| Formula | Symmetry | Case | Method | Remark | Formation energy [eV] |
|---|---|---|---|---|---|
| bismuth selenide iodide (BiSeI) | Pnma, no. 62 | neutral I-on-Se antisite (I_{Se}), 24-atom supercell, elemental reference states | SevenNet-l3i5 (machine-learned potential) | doubtful: it includes the strain energy of another functional's geometry | 0.48 |